crystal  symmetry  theory  DOS near E_F (about ±0.4 eV) [states/eV per atom]  electron spin polarization in an energy window around E_F [%]  G_H [GPa]  Hill Young's modulus E_H [GPa]  maximum atom-resolved spin moment [Bohr magnetons]  isotropic Poisson ratio (VRH)
orthorhombic Cu6Au5Mn  Immm, no. 71  DFT (PBEsol)  0.345  -19.28  48.82  133.3  3.733  0.366